Computed values

r²SCAN on r²SCAN+rVV10 geometries gives a slab model of the monoclinic ZrO2 (-111) surface (P21/c, free-standing, 5 cation layers) (1 O replaced by 2 Cl apiece on each surface per 44 Å² cell) (remark: not checked against measurements) an E_surf (mean of both faces, relative to the crystal and free HCl and H2O at 0 K) of 0.43 J m-2, an E_form referenced to monoclinic P21/c bulk and free molecular HCl and H2O at 0 K of 118.2 meV per cation, a total-energy change per oxygen atom of the bare film replaced by 2 Cl, with uptake of HCl and release of H2O (exothermic if negative) of -1.976 eV and an absolute value of the vacuum-level discontinuity across the film of 0.00 eV.
HSE06 on r²SCAN+rVV10 geometries gives an isolated HfO2(100) slab of 7 cation layers cleaved from the bulk polar orthorhombic Pmn21 phase (hkl relative to a 3.4 Å × 5.1 Å × 3.8 Å cell, unpassivated) (remark: not checked against measurements; it may have no barrier to the lower form; only metastable) an E_surf (mean of both faces) of 1.84 J m-2, a ΔE vs. bulk monoclinic (P21/c) of 773.4 meV per cation and an absolute value of the vacuum-level discontinuity across the film of 0.00 eV.
LDA on r²SCAN+rVV10 geometries gives a free-standing (111) slab of polar orthorhombic (Pca21) Hf0.5Zr0.5O2 with 5 cation layers (spontaneous polarization along c, Hf/Zr/Hf/Zr plane sequence, 3 H2O/45 Å² adsorbed on each face, 1 H⁺/45 Å² shifted from the + face to the − face) (remark: not checked against measurements) an E_surf (mean of both faces, relative to the crystal and free H2O at 0 K) of -0.26 J m-2, an E − E_ref (ref.: bulk monoclinic P21/c with isolated H2O at 0 K) of -31.0 meV per cation, an energy of the parent bulk crystal relative to the bulk monoclinic (P21/c) phase of 43.3 meV per cation and a reaction energy ΔE_rxn for H2O uptake (per cell, bare-film reference, negative if downhill) of -10.496 eV.